At the DFT-PBEsol level, Y-doped wurtzite GaN with Y on 33.3% of cation sites ((0001) layer under equibiaxial strain of 0%, one Ga32Y16N48 special quasi-random cell, domain-wall-free polarity inversion through the h-BN-like layered structure) (remark: the same calculation in r2SCAN+rVV10 missed its lab check; real films switch at far lower fields) shows an intrinsic E_c from the steepest slope of the path (forward) of 26.0 MV/cm and a homogeneous-switching coercive field from the path's steepest slope, backward of 26.1 MV/cm. According to PBEsol ΔSCF on r2SCAN geometries, interstitial Pd in diamond cubic Si [Fd-3m] (charge 0, atom: Si with 4 Si at 2.33 to 2.41 Å and 1 Pd at 2.48 Å, 2.5 Å from the defect) (remark: such values missed their lab check; one k-point can split like atoms by about 0.3 eV; the frozen core may make Si's shifts 10 to 20% too large) has a Si 2p binding energy shift with respect to the pristine bulk of 0.06 eV. According to transition-state theory on rev-vdW-DF2//r2SCAN+rVV10, the reaction [C4H9S]* + Mo(PhEt)2 → [C4H9S]Mo(PhEt)* + PhEt (Mo(PhEt)2 = bis(ethylbenzene)molybdenum) at a full inhibitor layer of butanethiol (bound by BuSH → C4H9S* + ½ H2; 5.6 per nm²), less one molecule per cell, on bare TiN(100) (1.78 nm² cell, gas at 10 Pa) (remark: not checked against measurements; a structure isn't fully relaxed; from a constrained structure, not a true saddle; the reference layer relaxed to a lower form; with estimated vibrations) has a log10 of the reaction probability per impingement at T = 250 °C of -35.4. At the r2SCAN with HSE06 band edges level, Li_i in cubic BAs [F-43m, No. 216] (μ_i = μ_i(pure element) for every species) (remark: a lower state may be missing; not checked against measurements) shows an energy of defect formation with the Fermi level at the gap centre of 1.00 eV and a defect charge state q (E_F at midgap) of 1 e. According to r2SCAN+rVV10, individual V atom on a free-standing graphene membrane with one C vacancy, its 3 undercoordinated neighbours replaced by N (remark: not checked against measurements; leaving the opening costs more) has an E_b for penetration through the sheet, from the landing site of 2.70 eV. At the hybrid DFT (HSE06) level, Pt_Si in β-Si3N4 (charge -1, spin 1/2, about C1 symmetry, nucleus: N with 2 Si at 1.71 to 1.72 Å and 1 Pt at 2.04 Å, 2.04 Å from the atom with the most spin) shows a N_p↑ − N_p↓ in the atom's PAW sphere of 0.018 electrons. According to HSE06-D3(BJ)//r2SCAN+rVV10, the ligand transfer F* + Hacac → acac* + HF, which hands acac to a top Mg atom (originally bonded to 5 F) on (110) surface of MgF2 (A = 1.58 nm² per surface cell) (remark: not checked against measurements) has a pre-reaction adsorption energy, negative for a bound state of -1.81 eV, a reaction energy from the separated reactants to the adsorbed products, before desorption of 0.09 eV and a ΔE_r between separated reactants and separated products, surface in its lowest-lying structure found of -0.45 eV. At the ωB97M-V//ωB97X-D3(BJ) level, gaseous Hdmae (name: 2-dimethylaminoethanol) shows an energy of the relaxed cation relative to the cation at the neutral geometry of -1.18 eV. At the scalar-relativistic r2SCAN level, an isolated pair of neutral F and Zr atoms (lowest electronic state found, the interaction energy over the bare nuclei's repulsion) (remark: not checked against measurements) shows a screening function χ at an internuclear separation of 0.45 Å of 0.0865, a screening function χ at an internuclear separation of 0.5 Å of 0.0718, a screening function χ at an internuclear separation of 0.6 Å of 0.0491 and a screening function χ at an internuclear separation of 0.7 Å of 0.0324. At the DFT (r2SCAN) level, an In atom (neighbours O at 2.02, 2.11, 2.12, 2.13 and 2.21 Å; nearest metal Ga at 3.01 Å; 2.69 Å from the defect) at interstitial H (charge 0; as H on metal; nearest metals In at 2.1 Å, In at 2.7 Å, In at 2.8 Å, Zn at 3.0 Å and In at 3.4 Å) in low-density amorphous InGaZnO4 (5.53 g/cm³) (remark: a learned potential made the glass; this form is never the stable one in HSE06) shows a s-orbital spin population in the atom's PAW sphere of -0.004 electrons, a n_p↑ − n_p↓ within the atomic PAW sphere of -0.005 electrons and a n_d↑ − n_d↓ in the atom's PAW sphere of -0.001 electrons. At the PBE0-D3(BJ)//ωB97X-D3(BJ) level, the gas-phase dissociative electron attachment e⁻ + Ni(CO)(CNMe) → Ni(CNMe)⁻ + CO (CNMe: methyl isocyanide) (remark: not checked against measurements; the double hybrid and the other functionals disagree) shows an E_th (thermochemical, 0 K) of 1.91 eV. At the CCSD(T)//ωB97X-D3(BJ) level, the gas-phase dissociative electron attachment e⁻ + InH2(SMe) → InH(SMe) + H⁻ (remark: not checked against measurements) shows an E_th (thermochemical, 0 K) of 2.27 eV. According to r2SCAN with semicore states, a Zn atom (bonded to 4 O at 1.92 to 2.04 Å) in amorphous In-Ga-Zn oxide (In:Ga:Zn = 2:1:1) (defect-free, quenched sample 4) (remark: such values missed their lab check; a learned potential made the glass) has a C_Q(⁶⁷Zn) of -20.9 MHz. According to DFT (r2SCAN), a Ga atom (with a share of the trapped electrons; neighbours O at 1.89, 1.95 and 1.96 Å; nearest metal Ga at 2.42 Å; 3.6 Å from the defect) at interstitial H (charge -1; as a hydroxyl; nearest metals Ga at 2.6 Å, Ga at 2.6 Å, Ga at 2.8 Å, Ga at 2.9 Å and Ga at 3.1 Å) in Ga2O3 in the amorphous phase (remark: not checked against measurements; a learned potential made the glass; metals trap two of the electrons, and in HSE06 such forms are almost never as stable as charge +1; includes a lasting rearrangement of the glass; without the cell's charged background, about 0.2 eV higher per unit of positive charge; with the core hole its sign may differ) has a Ga 1s binding energy shift without final-state effects, relative to the Ga average in the defect-free film of -0.45 eV and an initial-state Ga 1s core-level binding energy shift relative to the same atom in the defect-free structure of -0.12 eV. According to ωB97M-V/SMD//B3LYP-D4, the third transition state in the aqueous cleavage of the Si-N bond of Si(NH2)3-N(SiH3)2 (a cluster model of silicon nitride) by HF with HCl (3 further explicit waters, etchant at 1 mol/L, its parts already together, associative path; at this point: H transfer) has a Wiberg bond index of the Si–N bond to the leaving group of 0.73, an intrinsic atomic orbital partial charge on the central silicon atom of 1.76 e and an IAO partial charge of the leaving nitrogen atom of -1.33 e. At the rev-vdW-DF2 + harmonic transition-state theory level, outward diffusion of O at the Ta(110) surface (1.6 O atoms/nm², from its most stable site up to 2.15 Å deep to that on the surface) shows a lg(k/s⁻¹) at 200 °C of 11.1, a lg(k/s⁻¹) at 300 °C of 11.4 and a lg(k/s⁻¹) at 400 °C of 11.6. According to rev-vdW-DF2, MeC(NMe)2* + CH3CH2OH* → MeC(NMe)(NHMe)* + CH3CH2O* on Ir(111) (HMe-amd: N,N'-dimethylacetamidine, Me-amd: N,N'-dimethylacetamidinate) has a d_TS(O-H), breaking bond of 1.29 Å, a N-H separation at the saddle point for the nascent bond of 1.21 Å, a ν‡ (magnitude of the imaginary frequency, fixed slab) of 486 1/cm, a q_Bader(ads) at the TS of -0.23 e and a zero-point vibrational energy correction to the forward reaction barrier of -0.09 eV. At the HSE06 on r2SCAN geometries level, slip by 1/6[11-2] on (111) in GaAs [F-43m] (in the glide set, beside an intrinsic fault, as in twinning) (remark: not checked against measurements) shows a γ_usf above the defect-free crystal, relaxed only along the plane normal of 1365 mJ/m² and a GSFE at full slip relative to the perfect crystal, out-of-plane relaxation only of 37.8 mJ/m². At the PBEsol ΔSCF on HSE06 geometries level, an O atom (bonded to 1 H at 0.98 Å and 3 In at 2.11 to 2.34 Å; bonded to the added H; 2.3 Å into the amorphous In2O3 from the interface) at an O vacancy with added NH (charge +4; 1.3 Å into the amorphous In2O3 from the interface) in a stack of amorphous HfO2 film on amorphous In2O3 (remark: atoms' shifts narrowly missed their lab check; one small model of the interface; includes a wider rearrangement of the stack; atoms move off their sites; the passivant doesn't stay bonded at the defect) shows a core-level shift (CLS) of O 1s from its mean binding energy inside the pristine (defect-free) amorphous In2O3 of 2.02 eV, an oxygen 1s chemical shift excluding final-state screening, referred to the average photoemission line inside the amorphous In2O3 film without the defect of 1.21 eV and a final-state relaxation component of the oxygen 1s photoemission shift from the average line inside the amorphous In2O3 before the defect is introduced of 0.81 eV. According to PBEsol + Boltzmann transport, B2 PdCu [Pm-3m, No. 221] (remark: the same calculation in r2SCAN missed its lab check) has a phonon-limited electrical resistivity at 295 K of 4.41 micro-ohm cm, a phonon-limited electrical resistivity at 373 K of 5.33 micro-ohm cm and a phonon-limited electrical resistivity at 673 K of 8.01 micro-ohm cm. According to optB88-vdW//rev-vdW-DF2, CH3C(CH2)(CH3)N_ads → CH3C(CH2)CH3_ads + N_ads on aluminum-terminated Al3Ta(110) (remark: not checked against measurements) has a surface reaction energy ΔE, each adsorbate in its own cell of 0.30 eV. According to ωB97M(2)//PBE0-D3(BJ), the gas-phase reaction InMe2Cl + HF → InMeFCl + CH4 (remark: not checked against measurements; the barrier from the reactants' complex may be much higher) has a ΔH‡ (298 K), one step, relative to separated reactants of 30.8 kJ/mol. According to DFT (r2SCAN), an O atom (bonded to 4 In; to 3 In without the defect; 2.70 Å from the defect) at an O vacancy (charge +2; the missing O was bonded to 4 In; nearest metals In at 2.1 Å, In at 2.2 Å, In at 2.4 Å, In at 2.8 Å and In at 3.6 Å) in amorphous In-Zn-O with In:Zn = 5:1 (remark: not checked against measurements; a learned potential made the glass; without the cell's charged background, about 0.2 eV higher per unit of positive charge; with the core hole its sign may differ) has an O 1s binding energy shift without final-state effects, relative to the O average in the defect-free film of -0.26 eV and an initial-state O 1s core-level binding energy shift relative to the same atom in the defect-free structure of 0.19 eV. According to hybrid DFT (HSE06), a regular As-As bond with added F near the interface of Al2O3 on As-terminated In0.5Ga0.5As(001) (1.2 Å into the In0.5Ga0.5As from interface 1, the upper As-terminated (001) face of In0.5Ga0.5As against Al2O3) (remark: one site in one model; the passivant doesn't stay bonded at the defect; this method missed its lab check) has an isotropic part of the 75As hyperfine tensor at the atom with the largest spin, charge state 0 of 44.2 MHz.